Compound & Space group & Theory & Remark & Result & measured \\
\hline
ordered Zr4.5Ti0.5In & Pmmm, #47 & DFT-r2SCAN & - & maximum local moment m_max 1.43 μ_B; μ_0M_s 0.00 T; unsigned degree of spin polarisation at EF 0.00 %; lowest energy among non-FM spin configurations, referenced to FM -51 meV per magnetic atom & - \\
V7W & R-3m, #166 & DFT-r2SCAN & the magnetic order is undecided & maximum local moment m_max 0.63 μ_B; μ_0M_s 0.00 T; unsigned degree of spin polarisation at EF 0.00 %; lowest energy among non-FM spin configurations, referenced to FM -4 meV per magnetic atom & - \\
Cu3O12Sn4Sr & Im-3, #204 & r2SCAN+U & - & maximum local moment m_max 0.70 μ_B; μ_0M_s 0.15 T; lowest energy among non-FM spin configurations, referenced to FM 1 meV per magnetic atom & - \\
CoCsP & P4/nmm, #129 & r2SCAN+rVV10 & - & maximum local moment m_max 0.43 μ_B; μ_0M_s 0.08 T; unsigned degree of spin polarisation at EF 44 %; lowest energy among non-FM spin configurations, referenced to FM 7 meV per magnetic atom & - \\
Co8Mn & I4/mmm, #139 & DFT-r2SCAN & - & maximum local moment m_max 3.47 μ_B; μ_0M_s 2.09 T; unsigned degree of spin polarisation at EF 52 %; lowest energy among non-FM spin configurations, referenced to FM 89 meV per magnetic atom & - \\
O7Sm2V2 & Fd-3m, #227 & r2SCAN+U & 4f moments left out & maximum local moment m_max 0.86 μ_B; μ_0M_s 0.18 T; lowest energy among non-FM spin configurations, referenced to FM 6 meV per magnetic atom & - \\
CHf6N2 & P-31m, #162 & DFT-r2SCAN & - & maximum local moment m_max 0.04 μ_B; μ_0M_s 0.07 T; unsigned degree of spin polarisation at EF 3 % & - \\
Mg3FeAl3Ge2 & P-62m & DFT-r2SCAN & - & maximum local moment m_max 1.06 μ_B; μ_0M_s 0.00 T; unsigned degree of spin polarisation at EF 0.00 %; lowest energy among non-FM spin configurations, referenced to FM -19 meV per magnetic atom & - \\
NiAs-type PV & P63/mmc, #194 & DFT-r2SCAN & - & maximum local moment m_max 1.14 μ_B; μ_0M_s 0.00 T; unsigned degree of spin polarisation at EF 0.00 %; lowest energy among non-FM spin configurations, referenced to FM -61 meV per magnetic atom & - \\
As2Ni3O8 & Cmce, #64 & r2SCAN+U+rVV10 & the magnetic order is undecided & maximum local moment m_max 1.71 μ_B; μ_0M_s 0.17 T; lowest energy among non-FM spin configurations, referenced to FM -5 meV per magnetic atom & - \\
Co4GaGe3 & R3 & DFT-r2SCAN & - & maximum local moment m_max 0.89 μ_B; μ_0M_s 0.36 T; unsigned degree of spin polarisation at EF 100 %; lowest energy among non-FM spin configurations, referenced to FM 15 meV per magnetic atom & - \\
Fe5Sn7 & I4mm, #107 & DFT-r2SCAN & - & maximum local moment m_max 2.64 μ_B; μ_0M_s 0.00 T; unsigned degree of spin polarisation at EF 0.00 %; lowest energy among non-FM spin configurations, referenced to FM -10 meV per magnetic atom & - \\
Fe4Zn & I4/m, #87 & DFT-r2SCAN & - & maximum local moment m_max 2.82 μ_B; μ_0M_s 2.04 T; unsigned degree of spin polarisation at EF 48 %; lowest energy among non-FM spin configurations, referenced to FM 87 meV per magnetic atom & - \\
double perovskite LiO6OsSm2 & - & DFT-r2SCAN & 4f moments left out & maximum local moment m_max 1.34 μ_B; μ_0M_s 0.00 T; lowest energy among non-FM spin configurations, referenced to FM -20 meV per magnetic atom & - \\
Tc3Ti5 & P4/mmm, #123 & DFT-r2SCAN & the magnetic order is undecided & maximum local moment m_max 0.49 μ_B; μ_0M_s 0.21 T; unsigned degree of spin polarisation at EF 21 %; lowest energy among non-FM spin configurations, referenced to FM 2 meV per magnetic atom & - \\
AlSr3Zn3 & C2/m, #12 & DFT-r2SCAN & the magnetic order is undecided & maximum local moment m_max 0.02 μ_B; μ_0M_s 0.02 T; unsigned degree of spin polarisation at EF 2 % & - \\
Ba6OP3 & Cmc21, #36 & r2SCAN+rVV10 & the magnetic order is undecided & maximum local moment m_max 0.04 μ_B; μ_0M_s 0.03 T; unsigned degree of spin polarisation at EF 70 % & - \\
CuF6K2Li & Fm-3m, #225 & r2SCAN+U & - & maximum local moment m_max 1.22 μ_B; μ_0M_s 0.00 T; lowest energy among non-FM spin configurations, referenced to FM -6 meV per magnetic atom & - \\
IrNi4 & I4/m, #87 & DFT-r2SCAN & - & maximum local moment m_max 0.82 μ_B; μ_0M_s 0.78 T; unsigned degree of spin polarisation at EF 70 %; lowest energy among non-FM spin configurations, referenced to FM 44 meV per magnetic atom & - \\
AlSr2Zn & R3m, #160 & r2SCAN+rVV10 & the magnetic order is undecided & maximum local moment m_max 0.02 μ_B; μ_0M_s 0.01 T; unsigned degree of spin polarisation at EF 3 % & - \\
LiNpSb2 & P4/nmm, #129 & DFT-r2SCAN & - & maximum local moment m_max 3.84 μ_B; μ_0M_s 0.00 T; unsigned degree of spin polarisation at EF 0.00 %; lowest energy among non-FM spin configurations, referenced to FM -160 meV per magnetic atom & - \\
CrAs & P63/mmc & DFT-r2SCAN & - & maximum local moment m_max 2.84 μ_B; μ_0M_s 0.00 T; unsigned degree of spin polarisation at EF 0.00 %; lowest energy among non-FM spin configurations, referenced to FM -26 meV per magnetic atom & CrAs (MnP type, Pnma): ordered moment 1.7 μB (for Cr, double-helical magnetic order); CrAs (zincblende, F-43m): saturation magnetisation 0.704 T \\
B4MnVW2 & Imm2, #44 & DFT-r2SCAN & - & maximum local moment m_max 2.46 μ_B; μ_0M_s 0.00 T; unsigned degree of spin polarisation at EF 0.00 %; lowest energy among non-FM spin configurations, referenced to FM -16 meV per magnetic atom & - \\
BO6V3 & Pnma, #62 & DFT-r2SCAN & the magnetic order is undecided & maximum local moment m_max 1.55 μ_B; μ_0M_s 0.74 T; lowest energy among non-FM spin configurations, referenced to FM 3 meV per magnetic atom & - \\
GdZnAl & P63/mmc & DFT-r2SCAN & - & maximum local moment m_max 7.26 μ_B; μ_0M_s 1.40 T; unsigned degree of spin polarisation at EF 2 %; lowest energy among non-FM spin configurations, referenced to FM 32 meV per magnetic atom & - \\
Li4Mn3O16Ti5 & P1, #1 & r2SCAN+U & the magnetic order is undecided & maximum local moment m_max 3.99 μ_B; μ_0M_s 0.20 T; lowest energy among non-FM spin configurations, referenced to FM -13 meV per magnetic atom & - \\
ordered FeGa0.25Al0.75 & P4/mmm, #123 & DFT-r2SCAN & - & maximum local moment m_max 2.50 μ_B; μ_0M_s 0.00 T; unsigned degree of spin polarisation at EF 0.00 %; lowest energy among non-FM spin configurations, referenced to FM -126 meV per magnetic atom & - \\
Cr8Re & I4/mmm, #139 & DFT-r2SCAN & - & maximum local moment m_max 2.35 μ_B; μ_0M_s 0.00 T; unsigned degree of spin polarisation at EF 0.00 %; lowest energy among non-FM spin configurations, referenced to FM -213 meV per magnetic atom & - \\
Ce2MgCu2 & P4/mbm & DFT-r2SCAN & the magnetic order is undecided & maximum local moment m_max 0.97 μ_B; μ_0M_s 0.00 T; unsigned degree of spin polarisation at EF 0.00 % & - \\
Cu2FeNa3O6 & C2/m, #12 & r2SCAN+U & - & maximum local moment m_max 4.01 μ_B; μ_0M_s 0.00 T; lowest energy among non-FM spin configurations, referenced to FM -2 meV per magnetic atom & - \\
tetragonal NbRu & - & DFT-r2SCAN & - & maximum local moment m_max 0.37 μ_B; μ_0M_s 0.15 T; unsigned degree of spin polarisation at EF 34 %; lowest energy among non-FM spin configurations, referenced to FM 6 meV per magnetic atom & - \\
Fe2Co3Al & Cmmm & DFT-r2SCAN & - & maximum local moment m_max 3.02 μ_B; μ_0M_s 1.70 T; unsigned degree of spin polarisation at EF 97 %; lowest energy among non-FM spin configurations, referenced to FM 177 meV per magnetic atom & - \\